Q: What does optB88-vdW//rev-vdW-DF2 give for the elementary step SiHCl₃(ads) → SiCl₃(ads) + H(ads) on PF₃-precovered (2.9 nm⁻²) δ-Ni₂Si(100) with Ni termination, indexed in the b < a < c setting (1.05 nm² of surface per periodic cell) (remark: the same calculation in rev-vdW-DF2 missed its lab check on clean surfaces' barriers; the layer rearranges into a higher form than its reference, and a lower one may exist; an adsorbed state may be short-lived; it may split as it lands)?
A: The activation energy from the adsorbed reactant is 0.05 eV.

Q: What does rev-vdW-DF2 give for Co(CO)₃(NO)* → Co(CO)₃* + NO* on Cl-precovered, Si-terminated CoSi₂(111) (8.1 Cl/nm²) (1.12 nm² of surface per periodic cell) (remark: this method missed its lab check on clean surfaces' barriers; the surface itself rearranges; only an estimate, as no saddle converged)?
A: The activation energy from the adsorbed reactant is 2.49 eV and the apparent activation energy relative to the gas-phase reactant is 2.20 eV.

Q: What does optB88-vdW//rev-vdW-DF2 give for cleavage of SiH₄* into SiH₃* + H* on a TaSi₂(10-12) slab terminated by Si and pre-covered by 3.9 N(CH₃)₂ per nm² (1.53 nm² of surface per periodic cell) (remark: the same calculation in rev-vdW-DF2 missed its lab check on clean surfaces' barriers; the layer rearranges into a higher form than its reference, and a lower one may exist)?
A: The activation energy from the adsorbed reactant is 0.07 eV, the apparent activation energy relative to the gas-phase reactant is -0.05 eV and the ΔEa,app (covered − clean), with gas-phase reference states is 0.53 eV.

Task: estimate the rev-vdW-DF2 result for the reaction Co(CH2CHCH2)(CO)3* → Co(CH2CHCH)(CO)3* + H* on Co(0001) (remark: this method missed its lab check; a ligand is bound by another atom than usual; it probably has a faster way to split).
Answer: activation energy from the adsorbed reactant 0.49 eV

Q: What does optB88-vdW//rev-vdW-DF2 give for the reaction SiH4* → SiH3* + H* on Si-terminated PtSi(011) (axes b < a < c) precovered with 3.8 CH2CHCH2 per nm² (1.58 nm² of surface per periodic cell) (remark: the same calculation in rev-vdW-DF2 missed its lab check on clean surfaces' barriers; the barrier may be too low, as DFT didn't follow the whole path)?
A: The activation energy from the adsorbed reactant is 0.70 eV, the reverse barrier height, Eb,rev, from products at infinite separation on the surface is 1.42 eV and the apparent activation energy relative to the gas-phase reactant is 0.34 eV.

Q: What does optB88-vdW//rev-vdW-DF2 give for CH₂C(C)C(C)CH₂* dissociation into CH₂C(C)CC* and CH₂* on the Al/Ru-terminated RuAl(110) surface (remark: the same calculation in rev-vdW-DF2 missed its lab check)?
A: The activation energy from the adsorbed reactant is 1.40 eV.

Task: estimate the RPBE//rev-vdW-DF2 result for the reaction Al(iPr-amd)(CH3)2* → Al(CH3)2* + iPr-amd* on Al/Cu-terminated η2-CuAl(001) (axes b < c < a) (iPr-amd: N,N'-diisopropylacetamidinate) (remark: the reactant is unbound in this method, so this means little; the top lies below the separated reactants or products).
Answer: activation energy from the adsorbed reactant -0.20 eV

Task: estimate the rev-vdW-DF2 result for Si₂Cl₆* → 2 SiCl₃* on Si-terminated C54 TiSi₂(111) with 1.7 C₆H₆/nm² preadsorbed (1.82 nm² of surface per periodic cell) (remark: this method missed its lab check on clean surfaces' barriers; only an estimate, as no saddle converged).
Answer: activation energy from the adsorbed reactant 0.53 eV and apparent activation energy relative to the gas-phase reactant -0.19 eV

Q: What does optB88-vdW//rev-vdW-DF2 give for CNH₂* → CNH* + H* on θ-CuAl₂(101) (Al/Cu-terminated) (remark: the same calculation in rev-vdW-DF2 missed its lab check)?
A: The activation energy from the adsorbed reactant is 1.00 eV.

Q: What does optB88-vdW//rev-vdW-DF2 give for the reaction N2H4* → NH2NH* + H* on Ru(10-15) precovered with 2.2 tmm per nm² (1.35 nm² cell, tmm: trimethylenemethane) (remark: the same calculation in rev-vdW-DF2 missed its lab check on clean surfaces' barriers; the layer rearranges into a lower form than its reference; the layer has a lower arrangement that the search missed; counts from the reactant's rearranged layer; the search may have missed a lower arrangement of the layer)?
A: The activation energy from the adsorbed reactant is 0.64 eV and the reverse barrier height, Eb,rev, from products at infinite separation on the surface is 1.10 eV.

Task: estimate the optB88-vdW//rev-vdW-DF2 result for the *BH₂OCH(CH₂N(CH₃)₂)(CH₃) → *dmap + *BH₂ step on nickel (111) (dmap: 1-dimethylamino-2-propoxide) (remark: the same calculation in rev-vdW-DF2 missed its lab check; a lower, chelated state may have been missed).
Answer: activation energy from the adsorbed reactant 1.02 eV

Task: estimate the r2SCAN+rVV10//rev-vdW-DF2 result for the reaction Co(Me-amd)2* → Co(CH3NC(CH3)NCH2)(Me-amd)* + H* on Co/Si-terminated CoSi(100) precovered with 5.1 CH3 per nm² (1.56 nm² cell, Me-amd: N,N'-dimethylacetamidinate) (remark: the same calculation in rev-vdW-DF2 missed its lab check on clean surfaces' barriers; the energy of spin polarization is rev-vdW-DF2's; the slab's lower magnetic state isn't used; may be bound too weakly, as this method favours another spin).
Answer: activation energy from the adsorbed reactant 1.18 eV